Simulation summary

Calculations on Cl on O's site in La2Ta3O8S2 (Pnnm) (site 8h at 0.06 0.4 0.26) with HSE06 hybrid DFT (remark: further charges may be stable) yield an E(+1/0) - E_VBM of 1.20 eV and an E_CBM - E(+1/0) of 0.60 eV.